Simulation summary

BeCdGeO₄ (I4̄), Pb_Ge center, substituted fraction x = 1/5 by DFT-r2SCAN -> ΔE_sub 3.8 eV
TaTi2SiC4 (P3m1), (11-20) surface, 6.5 Å film by MACE-MPA-0 (machine-learned potential) -> specific surface energy 1.8 J/m2
intermetallic RuRhPtAl₃ (Amm2), (010) slab, 4.2 Å thick by mBEEF (remark: doubtful: it includes the strain energy of another functional's geometry) -> specific surface energy 2.3 J/m2
intermetallic PtPdNi₄ (F4̄3m), neutral v_Pd center, pure-element reservoirs, 24-atom supercell by DFT-HSE06 (remark: doubtful: it includes the strain energy of another functional's geometry) -> E_form -0.6 eV
CsSnFBr₂ (P2₁/m), (010) slab, 6.6 Å thick by HISS+SOC (remark: doubtful: the cells may differ in a second way, such as a distortion that only some of them made, so their differences needn't come from the stated change) -> electron affinity (EA) 2.2 eV
zirconium gallium tin nitride (Zr₄GaSnN₂) (P6̄m2) by r²SCAN-L -> density of states within about 0.4 eV of the Fermi energy 0.423 states/eV per atom
intermetallic Ta₄V₃ (P6/mmm), neutral vanadium on the tantalum site (14-fold site), V-rich case, periodic cell with 28 atoms by DFT-PBEsol -> E_form 0.1 eV
intermetallic TiNb₂Ru₃ (P3̄m1) by DFT-PBEsol -> lowest Γ-point phonon frequency excluding acoustic modes (imaginary reported as negative) 73.00 cm⁻¹
lanthanum cobalt palladium carbide (La₂CoPdC) (P4/mmm), Ag_Pd center, substituted fraction x = 1/6 by r²SCAN+rVV10 -> ΔE_sub 0.8 eV
intermetallic Pt₂AuSn₄ (R3̄m) by DFT-r2SCAN -> lattice parameter along the a axis 4.395 angstrom, lattice parameter c 27.68 angstrom
intermetallic Pt₄NiAu (P4/mmm) by EAM (force field) (remark: without LO-TO splitting) -> top zone-centre optical mode 229 cm⁻¹
SrTiSi2O7 (Cmcm), In substituting for Ti, 1 in 4 by DFT (LDA) -> calculated energy of the lowest unoccupied state relative to the highest occupied state 0.106 eV